DFT results

1. LaPt in #63, on the lattice of LaAu: DFT (PBEsol) mean nearest-neighbour distance 3.118 Å, average of the 9 shortest interatomic distances from the Pt site 3.141 Å